Calculated properties

At the r2SCAN+rVV10 level, a disordered solid solution of CdSn0.9Si0.1As2 (space group I-42d, No. 122) shows a mixing energy per atom (ΔE_mix) of 3.0 meV/atom, a mixing enthalpy interaction parameter of 0.132 eV per shared site, a mass density of 5.61 g/cm³ and an excess volume relative to Vegard's law of 0.0 %.
At the r2SCAN+U level, the CaMn(BO3)2 (01-12) surface (space group R-3, No. 148) (terminated by a half-occupied layer of O over B, O, a half-occupied layer of O and CaMn) shows an occupied surface-state energy referenced to the valence band top of 0.15 eV, a surface LUMO depth below the bulk conduction band minimum of 0.33 eV and a mean in-plane tensile surface stress of 0.9 N/m.
According to r2SCAN+rVV10 with HSE06 band edges, the V_Bi defect in ordered Bi2Se1.5S1.5 (space group Pmc21, No. 26) (Wyckoff 2a (0, 0.09, 0), at the chemical potential limit that most favors the defect) has a defect formation energy at the valence band maximum (q = +3) of -0.45 eV, a defect formation energy at the valence band maximum (q = +2) of 0.10 eV, a defect formation energy at the valence band maximum (q = +1) of 0.43 eV, a defect formation energy at the valence band maximum (q = 0) of 1.82 eV, a defect formation energy at the valence band maximum (q = -1) of 2.23 eV and a defect formation energy at the valence band maximum (q = -3) of 3.60 eV.
At the r2SCAN+rVV10 level, the neutral V_Ge defect in Ba2GaGeN (space group P21/m, No. 11) (Ge-rich limit) shows an E_f (unrelaxed) of 2.13 eV.
According to HSE06, the Zn2In2O5 (11-20) surface (space group R3m, No. 160) (terminated by Zn2In2O5 over Zn2In2O5, from the bulk band edges) has an ionisation energy of 6.80 eV.
According to HSE06, the (B_Si + Bi_Si) complex in diamond cubic silicon (space group Fd-3m, No. 227) has a binding energy Eb for p-type limit, EF = Ev (positive if bound) of 0.60 eV, a binding energy Eb for EF = Ev + Eg/2 (positive if bound) of 0.60 eV, a binding energy Eb for n-type limit, EF = Ec (positive if bound) of 0.56 eV and a binding energy Eb for neutral defects (positive if bound) of 1.70 eV.
According to r2SCAN+rVV10, the SrZnBi2 (101) surface (space group I4/mmm, No. 139) (terminated by Bi over Zn) has a workfunction of 3.43 eV.
According to HSE06, a random alloy of Y0.375Bi0.625VO4 (space group I41/amd) has a theoretical band gap with SOC of 3.96 eV, a theoretical Eg bowing factor of 1.34 eV and an optical bowing coefficient including spin–orbit interaction of 1.57 eV.